Simulation summary

r²SCAN run on Pt2Ni5Fe4 (C2/m) finished: heat of formation = -0.11 eV atom⁻¹